Computed values

| compound | symmetry | case | method | remark | ideal tensile strength (ITS, first local maximum in true stress) [GPa] | engineering strain corresponding to the ideal tensile strength [%] |
|---|---|---|---|---|---|---|
| metallic rhodium (Rh) | Fm-3m, No. 225 | uniaxial tension along [111] superimposed on a constant hydrostatic pressure of 4 GPa, other stress components relaxed, stress and strain relative to the hydrostatic state | RPBE | not checked against measurements; in r2SCAN an instability sets in before the peak | 38.0 | 22.5 |